Calculated properties

InGaZnO$_{4}$ (P2/m, monoclinic), point defect v$_{\mathrm{In}}$, Ga and Zn ordered in rows, charge -1, spin 1, on the In site with 6 O at a mean 2.19 Å, about C2h symmetry, nucleus: Ga with 5 O at 1.87 to 2.17 Å, 3.7 Å from the atom with the most spin, mean of 4 alike by r²SCAN on HSE06 geometries (remark: this charge is never the stable one) => e²qQ/h for ⁶⁹Ga 9.56 MHz, atomic spin population (Voronoi partitioning) -0.001 electrons
clean surface of amorphous HfO$_{2}$, reaction Hf(acac)2* + Hacac(g) → Hf(acac)3* + H* (on O) at a top Hf atom (originally bonded to 5 O), 1.19 nm² surface cell by ωB97M-V//r²SCAN+rVV10 (remark: not checked against measurements; a state may be metastable; crowded by its periodic images; one patch of a glass that a learned potential made) => ligand-uptake reaction energy -1.21 eV
α-cristobalite SiO2(101) with 4.9 F per nm², reaction Si* + F* + HCOOH(g) → Si(HCOO)* + HF(g) at a top Si atom (originally bonded to 3 O and 1 F), 1.63 nm² cell by HSE06-D3(BJ)//r²SCAN+rVV10 (remark: not checked against measurements) => ligand-uptake reaction energy 0.52 eV
Ru(0001)-(2×2) with 0.25 ML of O in hcp sites, N atom (bonded to 2 C and Hf; one of 2 alike) of intact adsorbed HfCp(NMe2)3, 0.99 nm⁻² coverage by r²SCAN ΔSCF on r²SCAN+rVV10 geometries (remark: not checked against measurements; the hole is probably overscreened in this small cell) => ΔE$_{B}$(N 1s) relative to gas-phase CpHf(NMe2)3 (N bound to 2 C and Hf), with Φ of the adsorbate-free surface added to the adsorbate's E$_{B}$ 0.21 eV, final-state (screening) part of the N 1s shift (relative to N bonded to 2 C and Hf in gaseous HfCp(NMe2)3, after adding the adsorbate-free surface's work function) -1.50 eV